Compound & System & Theory & Remark & Result \\
\hline
(0001) face of ruthenium with 25% of its hcp hollows filled by oxygen in a 2×2 superstructure & C atom (bonded to H and 2 C, and to Ru of the surface) of intact adsorbed MgCp2, adsorbate coverage of 0.99 per nm² & PBEsol ΔSCF on r2SCAN+rVV10 geometries & not checked against measurements; partly dissociated, with a bond stretched by over 18% & core-level C 1s binding-energy shift (relative to C bonded to H, 2 C and Mg in gaseous MgCp2, after adding the adsorbate-free surface's work function) -1.17 eV \\
Mo(110) (clean surface) & C atom (bonded to 3 H and Al) of intact adsorbed AlMe2(OiPr), adsorbate coverage of 0.89 per nm² & PBEsol ΔSCF on r2SCAN+rVV10 geometries & not checked against measurements; at best metastable, as a reacted form is lower & C 1s XPS chemical shift from C bound to 3 H and one Al in gas-phase (CH3)2AlOCH(CH3)2, with the work function of the surface before adsorption added -1.36 eV \\
hydroxylated monoclinic HfO2(-111), with 2.3 terminal OH and 2.3 bridging OH per nm² & C atom (bonded to 2 F and C, and to O of the surface) of intact adsorbed hexafluorobutadiene, coverage 0.76 per nm² & PBEsol ΔSCF on r2SCAN+rVV10 geometries & not checked against measurements; a bond of the surface opens & C 1s XPS chemical shift referenced to the C atom bonded to C and 2 F in the free C$_4$F$_6$ molecule -0.65 eV \\
bare NiAl(110) & C atom (bonded to 3 H and C) of intact adsorbed HNEtMe, coverage 1.08 per nm² & PBEsol ΔSCF on r2SCAN+rVV10 geometries & not checked against measurements; the hole is probably overscreened in this small cell; a charge-transfer final state, so the main line may lie higher & core-level C 1s binding-energy shift (relative to C bonded to 3 H and C in gaseous HNEtMe, after adding the adsorbate-free surface's work function) 0.15 eV \\
(0001) face of low quartz (α-SiO$_2$), terminated by geminal silanols at 9.7 per nm² & C atom (in C12H31N4W; bonded to 3 H and C; one of 6 alike) of reacted W(NtBu)2(NMe2)2 (turned into C12H31N4W (with H from the slab, on O)), adsorbate coverage of 0.70 per nm² & r2SCAN ΔSCF on r2SCAN+rVV10 geometries & not checked against measurements; other products may be lower & core-level C 1s binding-energy shift (relative to C bonded to 3 H and C in gaseous W(NtBu)2(NMe2)2) 0.16 eV; initial-state part of the C 1s shift (relative to C bonded to 3 H and C in gaseous W(NtBu)2(NMe2)2) 0.70 eV; final-state (screening) part of the C 1s shift (relative to C bonded to 3 H and C in gaseous W(NtBu)2(NMe2)2) -0.54 eV \\
(0001) face of beta-Si$_3$N$_4$ bearing 6.0 NH$_2$ and 6.0 NH species per square nanometre & C atom (in C9H17HfN2; bonded to H, 2 C and Hf; one of 5 alike) of the adsorbed product of the step N-H* + HfCp(NMe2)3 → N-Hf(C5H5)(NMe2)2* + HNMe2, adsorbate coverage of 0.67 per nm² & HSE06 ΔSCF on r2SCAN+rVV10 geometries & not checked against measurements; the product may have lower forms & C 1s binding energy shift relative to C bonded to H, 2 C and Hf in gas-phase HfCp(NMe2)3 -0.92 eV \\
F/a-Al$_2$O$_3$ at 7.2 F atoms nm⁻² & C atom (bonded to 3 H and N; one of 2 alike) of intact adsorbed HNMe2, adsorbate coverage of 0.90 per nm² & PBEsol ΔSCF on r2SCAN+rVV10 geometries & not checked against measurements; one small patch, and a learned potential made the glass; the surface is metastable, as it has a lower form & core-level C 1s binding-energy shift (relative to C bonded to 3 H and N in gaseous HNMe2) 0.97 eV \\
bare RuAl(110) surface & C atom (bonded to O and Co; one of 3 alike) of intact adsorbed dicobalt hexacarbonyl tert-butylacetylene, adsorbate coverage of 1.00 per nm² & r2SCAN ΔSCF on r2SCAN+rVV10 geometries & not checked against measurements; at best metastable, as a reacted form is lower & core-level C 1s binding-energy shift (relative to C bonded to O and Co in gaseous CCTBA, after adding the adsorbate-free surface's work function) -2.04 eV; initial-state part of the C 1s shift (relative to C bonded to O and Co in gaseous CCTBA, after adding the adsorbate-free surface's work function) -0.01 eV; final-state (screening) part of the C 1s shift (relative to C bonded to O and Co in gaseous CCTBA, after adding the adsorbate-free surface's work function) -2.03 eV \\
SiO$_2$ on a 4H-SiC(11-20) substrate & C atom (bonded to 4 Si at 1.86 to 1.88 Å; 3.1 Å from the defect's centre; 5.3 Å into the 4H-SiC from the interface) at a C vacancy (charge 0; 3.8 Å into the 4H-SiC from the interface) in a stack & PBEsol ΔSCF on HSE06 geometries & atoms' shifts narrowly missed their lab check; one small model of the interface & C 1s core-level shift relative to the same atom in the defect-free structure -0.17 eV; ΔE$_B$^initial(C 1s) vs. the same atom without the defect -0.11 eV; final-state contribution to the C 1s core-level shift relative to the same atom without the defect -0.06 eV \\
4H-silicon carbide & F incorporated on the C sublattice ($\mathrm{F_{C}}$), 4H polytype, charge -1, on the C site with 4 Si at 1.88 to 1.90 Å, atom: C with 4 Si at 1.85 to 1.89 Å, 2.6 Å from the defect & PBEsol ΔSCF on r2SCAN geometries & such values missed their lab check & C 1s binding energy shift with respect to the corresponding site in the pristine bulk -0.48 eV; C 1s core-level binding energy shift relative to the average over C sites in the perfect crystal -0.45 eV \\
Si(111), with one H on each top Si atom & C atom (in C2H5O2; bonded to H, 2 O and C) of reacted acetic acid (turned into C2H5O2 (with H from the slab, on Si)), coverage 0.87 per nm² & HSE06 ΔSCF on r2SCAN+rVV10 geometries & not checked against measurements; other products may be lower & C 1s XPS chemical shift referenced to the C atom bonded to C and 2 O in the free AcOH molecule -2.77 eV \\
bare Cu(111) & C atom (in C6H15InN; bonded to 2 H, C and In) of reacted (3-dimethylaminopropyl)dimethylindium (split into C6H15InN (on Cu) and CH3 (on Cu)), coverage 1.14 per nm² & RPBE ΔSCF on r2SCAN+rVV10 geometries & not checked against measurements; other products may be lower & core-level C 1s binding-energy shift (relative to C bonded to 2 H, C and In in gaseous InMe2(dmp), after adding the adsorbate-free surface's work function) -0.51 eV \\
Ge (germanium) & pair made of a F interstitial defect and a substitutional C impurity ($\mathrm{F_{i}}$–$\mathrm{C_{Ge}}$), at the measured lattice, charge +1, atom: C with 4 Ge at 2.03 to 2.11 Å, part of the defect & r2SCAN ΔSCF & such values missed their lab check; one k-point can split like atoms by about 0.3 eV & C 1s binding energy minus that of carbon substituting for germanium in charge state 0 0.15 eV; C 1s initial-state CLS vs. C_Ge (q = 0) 0.10 eV; final-state screening term in ΔE$_B$(C 1s) relative to C_Ge(q = 0) 0.05 eV \\
distorted form of the adsorbate-free c-TaN(100) surface & C atom (bonded to O and Mo; one of 4 alike) of intact adsorbed Mo(CO)6, adsorbate coverage of 0.65 per nm² & r2SCAN ΔSCF on r2SCAN+rVV10 geometries & not checked against measurements; the thin slab distorts; the surface is metastable, as it has a lower form; the slab is probably too thin, so it may be 0.4 eV off & chemical shift ΔE$_b$ of the C 1s photoelectron line after adding the work function of the surface without adsorbates, taking C attached to O and Mo in gas-phase Mo hexacarbonyl as zero -3.93 eV; initial-state part of the C 1s shift (relative to C bonded to O and Mo in gaseous hexacarbonylmolybdenum, after adding the adsorbate-free surface's work function) -1.27 eV; final-state (screening) part of the C 1s shift (relative to C bonded to O and Mo in gaseous hexacarbonylmolybdenum, after adding the adsorbate-free surface's work function) -2.66 eV \\
bare TiN(100) surface & C atom (bonded to 2 H and 2 C; one of 2 alike) of intact adsorbed BuSH, adsorbate coverage of 0.86 per nm² & r2SCAN ΔSCF on r2SCAN+rVV10 geometries & not checked against measurements; the hole is probably overscreened in this small cell & core-level C 1s binding-energy shift (relative to C bonded to 2 H and 2 C in gaseous BuSH, 1.52 and 1.53 Å from its heavy neighbours, after adding the adsorbate-free surface's work function) -1.43 eV; final-state (screening) part of the C 1s shift (relative to C bonded to 2 H and 2 C in gaseous BuSH, 1.52 and 1.53 Å from its heavy neighbours, after adding the adsorbate-free surface's work function) -1.79 eV \\
bare Ir(111) & C atom (bonded to 3 H and C; C-C 1.52 Å; 2.9 Å above the adsorbate-free surface's top heavy atom) of intact adsorbed AlEt3, coverage 0.98 per nm² & PBEsol ΔSCF on r2SCAN+rVV10 geometries & not checked against measurements; partly dissociated, with a bond stretched by over 18% & core-level C 1s binding-energy shift (relative to C bonded to 3 H and C in gaseous AlEt3, after adding the adsorbate-free surface's work function) -0.71 eV \\
amorphous InGaZnO$_4$ with a surface OH density of 6.9 nm⁻² & C atom (bonded to 3 H and C; one of 3 alike) of intact adsorbed AlEt3, adsorbate coverage of 0.86 per nm² & r2SCAN ΔSCF on r2SCAN+rVV10 geometries & not checked against measurements; one small patch, and a learned potential made the glass; the surface is metastable, as it has a lower form; at best metastable, as a reacted form is lower & C 1s binding energy shift relative to C bonded to 3 H and C in gas-phase AlEt3 -1.28 eV; initial-state part of the C 1s shift (relative to C bonded to 3 H and C in gaseous AlEt3) -0.20 eV; final-state (screening) part of the C 1s shift (relative to C bonded to 3 H and C in gaseous AlEt3) -1.08 eV \\
diamond (carbon) & substitutional Ti impurity ($\mathrm{Ti_{C}}$), charge 0, atom: C with 3 C at 1.53 Å and 1 Ti at 2.06 Å, 2.1 Å from the defect & r2SCAN ΔSCF & such values missed their lab check & C 1s core-level shift (CLS) referenced to the ideal bulk crystal -2.02 eV; initial-state contribution to the C 1s core-level shift relative to the perfect crystal -1.80 eV; final-state term of the C 1s CLS (referenced to the defect-free bulk) -0.22 eV \\